LiHg2In2 intermetallic (#71); r2SCAN; α_sol (flat surface) 18 %; plasmonic quality factor −ε_1/ε_2 at 300 nm 2.87; R(300 nm) 81 %; luminous transmittance in daylight (10 nm film) 15 %; polarization contrast in reflectance at 300 nm 8 points; principal plasma energy ratio ħω_p,mid/ħω_p,max 0.96
AlB2-type ThAl2; r2SCAN; α_sol (flat surface) 39 %; plasmonic quality factor −ε_1/ε_2 at 800 nm 0.00; R(800 nm) 60 %; luminous transmittance in daylight (10 nm film) 20 %
L12 LuPt3; r2SCAN; α_sol (flat surface) 44 %; plasmonic quality factor −ε_1/ε_2 at 633 nm 0.00; R(633 nm) 46 %; luminous transmittance in daylight (10 nm film) 14 %; polarization contrast in reflectance at 633 nm 0 points; principal plasma energy ratio ħω_p,mid/ħω_p,max 1
Hf2CN (#166); r2SCAN; α_sol (flat surface) 37 %; plasmonic quality factor −ε_1/ε_2 at 633 nm 0.93; R(633 nm) 54 %; luminous transmittance in daylight (10 nm film) 70 %; polarization contrast in reflectance at 633 nm 10 points; principal plasma energy ratio ħω_p,mid/ħω_p,max 1
magnesium iridium gallium boride Mg2Ir5GaB2 (#127); r2SCAN; α_sol (flat surface) 47 %; plasmonic quality factor −ε_1/ε_2 at 300 nm 0.00; R(300 nm) 37 %; luminous transmittance in daylight (10 nm film) 31 %; polarization contrast in reflectance at 300 nm 3 points; principal plasma energy ratio ħω_p,mid/ħω_p,max 0.69
Ga3TaSi2N4 (#187); r2SCAN+rVV10; α_sol (flat surface) 25 %; plasmonic quality factor −ε_1/ε_2 at 633 nm 0.65; R(633 nm) 79 %; luminous transmittance in daylight (10 nm film) 47 %; polarization contrast in reflectance at 633 nm 43 points
BaMgHg2 (P4/mmm); r2SCAN+rVV10; α_sol (flat surface) 28 %; plasmonic quality factor −ε_1/ε_2 at 633 nm 1.36; R(633 nm) 78 %; luminous transmittance in daylight (10 nm film) 41 %; polarization contrast in reflectance at 633 nm 5 points
YGa (Cmcm); r2SCAN; α_sol (flat surface) 52 %; plasmonic quality factor −ε_1/ε_2 at 555 nm 0.00; R(555 nm) 44 %; luminous transmittance in daylight (10 nm film) 35 %; polarization contrast in reflectance at 555 nm 26 points; principal plasma energy ratio ħω_p,mid/ħω_p,max 0.84
LuBr (R-3m); r2SCAN+rVV10; α_sol (flat surface) 74 %; plasmonic quality factor −ε_1/ε_2 at 633 nm 0.00; R(633 nm) 23 %; visible light transmittance of a 10 nm thick film 57 %
KSbTe (#67); r2SCAN+rVV10; α_sol (flat surface) 36 %; plasmonic quality factor −ε_1/ε_2 at 1064 nm 2.26; R(1064 nm) 65 %; luminous transmittance in daylight (10 nm film) 62 %; polarization contrast in reflectance at 1064 nm 85 points
ScPt (Cmcm); r2SCAN; α_sol (flat surface) 43 %; plasmonic quality factor −ε_1/ε_2 at 633 nm 0.00; R(633 nm) 53 %; luminous transmittance in daylight (10 nm film) 26 %
Pd2Te4Se3 (R3); r2SCAN+rVV10; α_sol (flat surface) 22 %; plasmonic quality factor −ε_1/ε_2 at 633 nm 1.09; R(633 nm) 78 %; luminous transmittance in daylight (10 nm film) 20 %; polarization contrast in reflectance at 633 nm 3 points; mean interband contribution to Im ε between 800 and 2500 nm 82.1
bismuth tantalum sulfide BiTaS2 (#187), wavelength: 633, thickness: 10; r2SCAN+rVV10; α_sol (flat surface) 46 %; luminous transmittance in daylight (10 nm film) 44 %; bandwidth of hyperbolic dispersion 0.56 eV; polarization contrast in reflectance at 633 nm 24 points
BaSrGe6 (P-6m2); r2SCAN; α_sol (flat surface) 45 %; plasmonic quality factor −ε_1/ε_2 at 800 nm 0.45; R(800 nm) 51 %; luminous transmittance in daylight (10 nm film) 40 %
YNiAl2 intermetallic (#63); r2SCAN; α_sol (flat surface) 44 %; plasmonic quality factor −ε_1/ε_2 at 633 nm 0.05; R(633 nm) 54 %; luminous transmittance in daylight (10 nm film) 24 %; polarization contrast in reflectance at 633 nm 6 points; mean interband contribution to Im ε between 800 and 2500 nm 25.8
full-Heusler Rh2HfAl; r2SCAN; α_sol (flat surface) 53 %; plasmonic quality factor −ε_1/ε_2 at 633 nm 0.00; R(633 nm) 48 %; luminous transmittance in daylight (10 nm film) 38 %; polarization contrast in reflectance at 633 nm 0 points; principal plasma energy ratio ħω_p,mid/ħω_p,max 1